Task: estimate the DFT-r2SCAN result for RbHSe (P4/nmm).
Answer: energy of formation -0.80 eV/atom

Task: estimate the DFT-r2SCAN result for ZrMnSi (Pnma).
Answer: energy of formation -0.77 eV/atom